DFT results

Compound; Symmetry; System; Functional; V/N [A^3/atom]
Nb2S2TeSe; R3m; 2 + 2 superlattice; PBE+D3(BJ); 20.8
SrS2; #139; -; MACE-MPA-0 (machine-learned potential); 27.4
ZnFeCo2; P4/mmm; -; DFT-PBEsol; 11.1
PdPtBiSn; #187; superlattice with 4/4 periodicity; PET-OMAD-S (machine-learned potential); 21.1